{"compound": "bare W(110)", "system": "HfCl4 adsorbed on a full inhibitor layer of pyrrole (bound by pyrrole → C4H4N* + ½ H2; 4.7 per nm²), 1.48 nm² cell", "method": "r²SCAN+rVV10", "remark": "not checked against measurements", "molecular adsorption energy (negative if bound) [eV]": -0.65}
{"compound": "cubic Sc2O3", "space_group": "Ia-3", "system": "C on O's site", "method": "HSE", "remark": "a charge may not be stable; the host's gap may be too narrow", "transition level above valence band (+4/+3) [eV]": 2.78, "transition level below conduction band (+4/+3) [eV]": 2.94, "transition level above valence band (+3/+2) [eV]": 2.79, "transition level below conduction band (+3/+2) [eV]": 2.92}
{"compound": "non-polar orthorhombic (Pbcn) HfO2 with Y on 6.25% of the cation sites, Sc on 6.25% of the cation sites and compensating vacancies on 3.12% of the O sites", "system": "stress-free, one quasi-random Hf28Y2Sc2O62 cell", "method": "GGA-PBEsol", "remark": "not checked against measurements", "calculated band gap (counting any defect levels) [eV]": 4.03}
{"compound": "CH2NH2(ads) → CHNH2(ads) + H(ads) on Si-terminated CoSi2(111)", "method": "rev-vdW-DF2", "C-H distance in the transition state (breaking bond) [Å]": 1.60, "magnitude of the transition state's imaginary frequency (rigid slab) [cm-1]": 671, "net Bader charge on the adsorbate in the transition state [e]": -0.53, "zero-point correction to the forward barrier [eV]": -0.20}
{"compound": "amorphous InGaZnO4 of low density (4.75 g/cm³)", "system": "O atom (bonded to 1 In, 1 Ga and 2 Zn; 3.39 Å from the defect) at an O vacancy holding two H (charge 0; as two H on metals; the missing O was bonded to 1 Ga and 2 Zn; nearest metals Ga at 1.8 Å, Zn at 2.0 Å, Zn at 2.8 Å, In at 2.9 Å and Ga at 3.7 Å)", "method": "LAK on r²SCAN geometries", "remark": "such values missed their lab check; a learned potential made the glass", "quadrupole coupling C_Q of ¹⁷O [MHz]": 2.65}
{"compound": "polar orthorhombic (Pca21) ZrO2 with 12.5% Ce on the cation sites, the dopants filling adjacent cation planes in turn, normal to the b axis", "system": "Zr28Ce4O64 supercell, zero stress", "method": "HSE", "remark": "not checked against measurements", "lattice constant a [Å]": 5.301, "lattice constant b [Å]": 5.108, "lattice constant c [Å]": 5.138}
{"compound": "surface reaction SiH3SiHSiH3_ads → SiH3SiH_ads + SiH3_ads at the Ni/Si-terminated (111) surface of NiSi", "method": "rev-vdW-DF2", "remark": "not checked against measurements", "reaction energy (each species adsorbed separately) [eV]": -0.57}
{"compound": "pristine (100) surface of TiN", "system": "reaction [C6H5N]H* + Ru(EtCp)(dmpd) → [C6H5N]Ru(EtCp)* + Hdmpd (Ru(EtCp)(dmpd) = (2,4-dimethylpentadienyl)(ethylcyclopentadienyl)ruthenium) at a full inhibitor layer of aniline (bound by aniline → C6H6N* + ½ H2; 4.5 per nm²), A = 1.78 nm² per cell", "method": "rev-vdW-DF2//r²SCAN+rVV10", "remark": "not checked against measurements; from a constrained structure, not a true saddle; its electronic state is in doubt", "activation barrier (from the adsorbed state) [eV]": 7.33}
{"compound": "NH2/NH-terminated amorphous Si3N4 (4.3 NH2/nm², 4.3 NH/nm²)", "system": "methoxytrimethylsilane adsorbed, A = 1.16 nm² per cell", "method": "transition-state theory on optB88-vdW//r²SCAN+rVV10", "remark": "not checked against measurements; one patch of a glass that a learned potential made; the slab has a lower form", "Arrhenius activation energy of molecular desorption (250 °C) [eV]": 0.72, "log10 of the rate constant of molecular desorption in s⁻¹ (150 °C)": 8.8, "log10 of the rate constant of molecular desorption in s⁻¹ (250 °C)": 10.4, "log10 of the rate constant of molecular desorption in s⁻¹ (350 °C)": 11.5, "log10 of the rate constant of molecular desorption in s⁻¹ (450 °C)": 12.3}
{"compound": "gaseous SiH2MeCl", "system": "name: chloro(methyl)silane", "method": "B2GP-PLYP-D3(BJ)//ωB97X-D3(BJ)", "remark": "not checked against measurements", "vertical ionization energy [eV]": 11.17, "adiabatic ionization energy [eV]": 10.42}
{"compound": "the gas-phase dissociative electron attachment e⁻ + ZnMe(OtBu) → ZnMe⁻ + OtBu", "method": "r²SCAN-D4//ωB97X-D3(BJ)", "remark": "not checked against measurements", "thermochemical threshold energy at 0 K [eV]": 2.95}
{"compound": "reaction Ru(Me-amd)2(CO)2(g) + SiH4(g) → Ru(s) + SiH3N(C(CH3)(NCH3))(CH3)(g) + CH3NHCHCH2(g) + CH2NH(g) + 2 CO(g)", "system": "Me-amd: N,N'-dimethylacetamidinate", "method": "rev-vdW-DF2", "remark": "this method missed its lab check, putting depositions too far uphill", "electronic reaction energy [eV]": 2.64, "reaction free energy with each gas at 1 bar (200 °C) [eV]": 0.31, "reaction free energy with each gas at 1 bar (300 °C) [eV]": -0.15, "reaction free energy with each gas at 1 bar (400 °C) [eV]": -0.61}
{"compound": "thermal atomic layer deposition of NbSi2 from NbI5 followed by SiH2Cl2 on the Si-terminated NbSi2(10-12) surface", "system": "doses: 10 Pa for 2 s then 100 Pa for 10 s, with 5 s purges", "method": "a mean-field microkinetic model on RPBE//rev-vdW-DF2 (worse than guessing on published processes)", "remark": "this model missed its lab check; saturation is unsure, as dense layers rebuild the surface; etching; that may be false, as this functional puts deposition too far uphill", "net Nb growth per cycle (100 °C) [atoms/nm²]": -0.84, "net Si growth per cycle (100 °C) [atoms/nm²]": -1.7}
{"compound": "unpassivated InAs(110) surface", "system": "etch step HBr(g) → Br (on 1 In) + H (on 1 As) (HBr splitting its H-Br bond, starting over In and As), surface area of 1.57 nm² per cell", "method": "r²SCAN+rVV10", "remark": "not checked against measurements", "activation barrier (from the adsorbed state) [eV]": 0.18, "transition-state energy (relative to the separated reactants) [eV]": -0.21, "reverse barrier [eV]": 1.22, "overall barrier (largest rise from any state to a later one) [eV]": 0.18}
{"compound": "aqueous-phase reaction of F⁻ with the titanium silicate model cluster Si(OH)3–OTi(OH)3 that breaks the Si–O bond", "system": "1 M etchant, 3 more waters treated explicitly, associative channel", "method": "ωB97M-V/SMD//B3LYP-D4", "remark": "this method missed its lab check; includes the metal's uptake of water; the metal may hold too few waters; forms with a further bridge, which can be much lower, were left out", "electronic energy of the reactant complex relative to the separated reactants [kJ/mol]": -88.0, "electronic energy of the first transition state relative to the separated reactants (Si-F forms) [kJ/mol]": -53.9, "electronic energy of the intermediate relative to the separated reactants (adduct) [kJ/mol]": -78.6, "electronic energy of the second transition state relative to the separated reactants (Si-O breaks) [kJ/mol]": -50.2, "electronic energy of the product complex relative to the separated reactants [kJ/mol]": -74.5}
{"compound": "free-standing (111) slab of polar orthorhombic (Pca21) Hf0.5Zr0.5O2 with 5 cation layers", "system": "adsorbed OH⁻/H⁺ pairs at 2 per 45 Å² (anion on the positive face, cation on the negative), alternately stacked Hf and Zr planes, polar direction parallel to c", "method": "r²SCAN+rVV10", "remark": "not checked against measurements; it may have no barrier to the lower form; only metastable", "spacing between cation layers 1 and 2 (counted from the polarization's positive face) [Å]": 2.927, "spacing between cation layers 2 and 3 (counted from the polarization's positive face) [Å]": 2.874, "spacing between cation layers 3 and 4 (counted from the polarization's positive face) [Å]": 2.883, "spacing between cation layers 4 and 5 (counted from the polarization's positive face) [Å]": 2.939}